r²SCAN+U+rVV10 run on Cu2NpCl6 [P21/c] finished: V/N = 24.1 Å³ per atom
DFT-r2SCAN run on Ag2 Ga1 La2 [C2/m] finished: V/N = 26.1 Å³ per atom